Computed values

C32H26O2 (P-1) / r2SCAN+rVV10 / ⟨q_Bader⟩(C): 0.03 e / ⟨q_Bader⟩(H): 0.05 e / ⟨q_Bader⟩(O): -1.16 e
C4H8N2OS (P2_1/c) / r2SCAN+rVV10 / ⟨q_Bader⟩(C): 0.56 e / ⟨q_Bader⟩(H): 0.21 e / ⟨q_Bader⟩(O): -1.25 e / ⟨q_Bader⟩(N): -1.32 e / ⟨q_Bader⟩(S): -0.05 e
Ba2Pd4AuGa3 (P-4m2) / r2SCAN / ⟨q_Bader⟩(Ba): 1.29 e / ⟨q_Bader⟩(Pd): -0.69 e / ⟨q_Bader⟩(Au): -0.57 e / ⟨q_Bader⟩(Ga): 0.24 e
Ti3Co2Sn3 (P-62m) / r2SCAN / ⟨q_Bader⟩(Ti): 1.25 e / ⟨q_Bader⟩(Co): -0.99 e / ⟨q_Bader⟩(Sn): -0.59 e
Ni14GaAl (P4/mmm) / r2SCAN / ⟨q_Bader⟩(Ni): -0.18 e / ⟨q_Bader⟩(Ga): 0.45 e / ⟨q_Bader⟩(Al): 2.03 e
Sr3In4Pb (Cmcm) / r2SCAN / ⟨q_Bader⟩(Sr): 1.34 e / ⟨q_Bader⟩(In): -0.63 e / ⟨q_Bader⟩(Pb): -1.48 e
SrPb2P2 (R-3m) / r2SCAN+rVV10 / ⟨q_Bader⟩(Sr): 1.42 e / ⟨q_Bader⟩(Pb): 0.55 e / ⟨q_Bader⟩(P): -1.26 e
Y2ZnAl (Fm-3m) / r2SCAN / ⟨q_Bader⟩(Y): 1.41 e / ⟨q_Bader⟩(Zn): -1.17 e / ⟨q_Bader⟩(Al): -1.65 e
Sr3La2Pt4Zn2 (P-3m1) / r2SCAN+rVV10 / ⟨q_Bader⟩(Sr): 1.38 e / ⟨q_Bader⟩(La): 1.08 e / ⟨q_Bader⟩(Pt): -1.61 e / ⟨q_Bader⟩(Zn): 0.07 e
TaTcSi (P-62m) / r2SCAN / ⟨q_Bader⟩(Ta): 1.23 e / ⟨q_Bader⟩(Tc): -0.60 e / ⟨q_Bader⟩(Si): -0.63 e
RbCaICl2 (P4/mmm) / r2SCAN+rVV10 / ⟨q_Bader⟩(Rb): 0.88 e / ⟨q_Bader⟩(Ca): 1.57 e / ⟨q_Bader⟩(I): -0.78 e / ⟨q_Bader⟩(Cl): -0.84 e
Th3BSe2 (C2/m) / r2SCAN+rVV10 / ⟨q_Bader⟩(Th): 1.70 e / ⟨q_Bader⟩(B): -2.22 e / ⟨q_Bader⟩(Se): -1.45 e